Computed values

Crystal & Space group & Case & Method & Remark & Result \\
\hline
α-cristobalite SiO2(101) with 4.9 single silanols per nm² & - & reaction O-Hf(NEtMe)3* + tBuOH → O-Hf(NEtMe)2(OtBu)* + HNEtMe (co-reactant's ligand exchange; following O-H* + Hf(NEtMe)4 → O-Hf(NEtMe)3* + HNEtMe; the grafted Hf is bonded to one O and one OH of the surface), 1.63 nm² cell & r2SCAN+rVV10 & not checked against measurements & adsorption energy before reaction (negative if bound) -0.93 eV; ΔE$_{rxn}$ from the separated reactants to the separated products -0.56 eV; ΔE$_{rxn}$ from the separated reactants to the separated products, at the most favourable site found -0.82 eV; energy of the adsorbed products relative to the separated reactants, before desorption -1.39 eV; desorption energy of the gas-phase product 0.83 eV \\
α-Al$_{2}$O$_{3}$ & - & complex of a nitrogen atom occupying an oxygen lattice site and a carbon atom occupying an aluminum lattice site (NO–CAl), charge +1, spin 1/2, about C1 symmetry, nucleus: O with 4 Al at 1.84 to 2.03 Å, 2.79 Å from the atom with the most spin & HSE06 & this charge is never the stable one & N$_{p}$↑ − N$_{p}$↓ in the atom's PAW sphere 0.018 electrons \\
hexagonal GaN & - & complex of a nitrogen vacancy defect and a germanium atom occupying a gallium lattice site (VN–GeGa), most stable geometry for each charge state & r²SCAN & the pair may not be bound; not checked against measurements & minimum eigenvalue of the elastic dipole tensor P(q = +2), electron chemical potential at the VBM (positive for a defect that expands the host) -1.0 eV; elastic dipole P$_{mid}$ (intermediate eigenvalue, positive for outward expansion of the crystal), charge +2, E$_{F}$ = VBM 3.2 eV; highest principal component of the elastic dipole tensor, P$_{max}$ (charge state +2, Fermi level at the valence band maximum, positive for expansion of the host) 4.3 eV \\
clean (100) surface of TiN & - & C atom (in C3H9Si; bonded to 3 H and Si; one of 2 alike) of reacted SiMe3Cl (split into C3H9Si (on N and Ti) and Cl (on Ti)), adsorbed at a surface density of 0.86 × 10¹⁴ per cm² & r2SCAN+rVV10 & other products may be lower & distance from C to its nearest bonded H neighbour 1.09 Å; distance from C to its farthest bonded H neighbor 1.10 Å; length of the C–Si bond 1.87 Å; height above the topmost non-hydrogen atom of the adsorbate-free surface 2.9 Å \\
hafnium oxide HfO$_{2}$ & - & PKA on the O sublattice, monoclinic baddeleyite structure, axes a < b < c, β = 99°, bonded to 3 Hf, 192-atom cell at 0 K, kicked about 3° off the line of one of its bonds, towards that neighbour, 3° from pointing at a bonded neighbour, 68° from the c axis, on a line that passes 0.1 Å from the Hf atom 2.0 Å ahead, one trajectory after a recoil of 35.7 eV & RPBE on r2SCAN geometries & not checked against measurements; the pseudopotentials are a few % off in the closest collision & max. PE over trajectory frames (perfect lattice taken as zero) 33.12 eV \\
C in place of one Ti atom 4.5 Å below the Ti(0001) surface & - & C relaxes off the site & rev-vdW-DF2 & this method missed its lab check on pure metals; magnetic, but relaxed without spin; metastable, as a structure with a displaced host atom lies over 1 eV lower & energy cost of replacing one titanium atom by carbon, relative to gaseous CH$_{4}$ less 2 H$_{2}$ and to solid titanium 2.23 eV \\
gas-phase reaction HfCl4(OH2) → HfCl4 + H2O & - & - & CCSD(T)//PBE0-D3(BJ) & not checked against measurements & bond dissociation enthalpy at 298 K 61.2 kJ/mol \\
Ru(0001)-(2×2) with 0.25 ML of O in hcp sites & - & surface O atom (bonded to 3 Ru, and to Hf of the adsorbate; 0.2 Å above the adsorbate-free surface's top heavy atom) beside reacted HfCp2Me2 (split into C11H13Hf (on O) and CH3 (on Ru)), adsorbed at a surface density of 0.99 × 10¹⁴ per cm² & r2SCAN+rVV10 & other products may be lower & distance from O to its nearest bonded Ru neighbour 2.10 Å; distance from O to its farthest bonded Ru neighbor 2.15 Å; O–Hf(ads) bond length 2.08 Å \\
the aqueous cleavage of the Si-O bond of Si(CH2NH2)(OH)2-OSiH3 (a cluster model of a low-k film or a silane's monolayer) by water & - & 3 further explicit waters, in pure water, associative path & PBE0-D3(BJ)/SMD//B3LYP-D4 & this method missed its lab check & free energy of activation ΔG$_{act}$ (25 °C, max. rise from reactants or any prior minimum) 53.8 kJ/mol; log₁₀(k$_{TST}$/s⁻¹) per bond (pure H₂O, 25 °C) 3.4 \\
the gas-phase reaction Pt(EtCp)Me3 → Pt(EtCp)Me2 + Me & - & - & a collision-limit estimate on ωB97M-V//PBE0-D3(BJ) & not checked against measurements & upper-limit estimate of log10(k$_{∞}$ / s⁻¹) at T = 200 °C -4.6; upper-limit estimate of log10(k$_{∞}$ / s⁻¹) at T = 300 °C -0.5; upper-limit estimate of log10(k$_{∞}$ / s⁻¹) at T = 400 °C 2.4 \\
wz-ZnO with a cation-site Mg concentration of 66.7% & - & (0001) film, ε$_{xx}$ = ε$_{yy}$ = +2%, single SQS cell (Mg$_{32}$Zn$_{16}$O$_{48}$) & r²SCAN & not checked against measurements & k_t² 38.1 % \\
gas-phase EI fragmentation pathway Pt(CO)$_{2}$(NH$_{3}$) + e⁻ → [Pt(CO)$_{2}$]⁺ + NH$_{3}$ + 2e⁻ & - & - & B2GP-PLYP-D3(BJ)//ωB97X-D3(BJ) & not checked against measurements & 0 K thermochemical threshold energy 9.67 eV \\
pair of neutral He and Co atoms in vacuum & - & lowest-energy state found, with respect to the isolated atoms & scalar-relativistic CCSD(T) & not checked against measurements; less sure, as one determinant describes the pair poorly & pair interaction energy at an interatomic distance of 1.8 Å 0.917 eV \\
w-Al$_{0.67}$Sc$_{0.33}$N(0001) capacitor (Pt(111) electrodes, shorted, V = 0) & - & single-domain ordered-alloy slab with 16 cation planes, minority cations forming zigzag chains, fcc platinum strained to fit the slab, atomically abrupt interfaces & LDA on r2SCAN+rVV10 geometries & not checked against measurements & out-of-plane electric field in the film (negative when opposite to the polarization) 0.8 MV/cm \\
wurtzite InN & P63mc & Zn on In's site & DD-RSH-CAM & - & Zn–N nearest-neighbour bond length for charge 0 2.00 Å; distance of the Zn atom from the lattice site, charge 0 0.37 Å; Zn–N nearest-neighbour bond length for charge -1 2.09 Å; distance of the Zn atom from the lattice site, charge -1 0.01 Å \\
gas-phase reaction ZrCp(NMe2)3 + HF → ZrF(NMe2)3 + CpH & - & - & ωB97M-V//PBE0-D3(BJ) & not checked against measurements; the barrier from the reactants' complex may be much higher & ΔH^‡ at 298 K for one step, referenced to isolated reactants 34.7 kJ/mol; single-step activation free energy from separated reactants at 298 K and 1 bar 77 kJ/mol; single-step activation free energy from separated reactants at 500 K and 1 bar 106 kJ/mol; single-step activation free energy from separated reactants at 700 K and 1 bar 136 kJ/mol \\
coherent epitaxial Ni layer on the clean θ-TaN(0001) surface with Ta as the outermost substrate layer & - & - & r2SCAN+rVV10 & this method missed its lab check on wetting; the slab's magnetism may be an artefact & per-atom energy of deposited monolayer 1 relative to the unstrained bulk metal (negative if the film wets the substrate) -0.37 eV; ΔE per atom for adding monolayer 2 from unstrained bulk metal 0.58 eV; ΔE per atom for adding monolayer 3 from unstrained bulk metal 0.62 eV; Δγ = (E$_{ML}$/sub − E$_{sub}$ − N E$_{bulk}$)/A -0.79 J/m2; E$_{b}$ per atom at 1 ML vs. free atoms (positive = bound) 5.22 eV \\
interstitial O in amorphous Ga2O3 & - & charge -1, with O bonded to Ga at 1.96 Å, Ga at 2.03 Å, Ga at 2.11 Å & r²SCAN & a learned potential made the glass & Bader charge on that O atom -1.01 e \\
P21/c-phase ZrO$_{2}$ with 6.25% of cation sites Gd, 6.25% of cation sites Sc and 3.12% of O sites vacant to compensate charge & - & fully relaxed, single Zr$_{28}$Gd$_{2}$Sc$_{2}$O$_{62}$ SQS & LDA & not checked against measurements; a more distorted form of the stress-free polar phase is lower & relative energy with respect to the ferroelectric Pca2_1 phase -25.7 meV per formula unit \\
H/Si(110) (H-capped everywhere but the reacting site) & - & gain peak (mostly the Si-H stretch of SiH bonded to three Si; the higher in wavenumber of 2 such) in the infrared difference spectrum (after less before, reacting groups only, field normal to the surface, 20 cm-1 line width) of the step BH3(g) → BH2* + H* (at two bonded surface atoms (bare Si and bare Si)), supercell cross-section 1.3 nm² & r2SCAN+rVV10 & the product may have lower forms & harmonic wavenumber 2180 cm⁻¹ \\
beta-Si3N4 & P63/m & B on Si's site next to C on N's site, charge +2, C1 symmetry, local vibrational mode: the 3rd highest of 3 & r²SCAN & may lie within the host's longitudinal optical band & fractional contribution of the defect's boron atom to the kinetic energy of the mode 0.20; mode kinetic energy fraction on the larger contributor of 2 nearby N atoms 0.16; squared amplitude of the normalized mass-weighted eigenvector on a nearby N atom (smaller value of 2 such atoms) 0.09; mode kinetic energy fraction on N at 1.48 Å from the defect's B 0.08; mode KE fraction on one nearby Si 0.05; mode kinetic energy fraction on N at 1.47 Å from the defect's B 0.04 \\
gas-phase dissociation i-C3F7I⁺ → CF3CFI⁺ + CF3 & - & parent molecule: heptafluoro-2-iodopropane & ωB97M-V//ωB97X-D3(BJ) & not checked against measurements & dissociation energy at 0 K 2.20 eV \\
gas-phase dissociative ionization e⁻ + TiCl3(NEt2) → TiCl2(NEt2) + Cl⁺ + 2 e⁻ & - & - & r2SCAN-D4//ωB97X-D3(BJ) & not checked against measurements & 0 K thermochemical threshold energy 17.45 eV \\
vacancy-compensated In-doped Pca2₁ HfO$_{2}$, In on 6.25% of cation sites and vacancies on 1.56% of O sites & - & fully relaxed, single Hf$_{30}$In$_{2}$O$_{63}$ SQS & PBEsol & - & ε$_{r}$^S (static, mean) 22.0; static dielectric constant along the long a axis at fixed strain 19.5; ε$_{22}$^S (static) 23.8; static dielectric constant parallel to the polarization axis c at constant strain 22.6 \\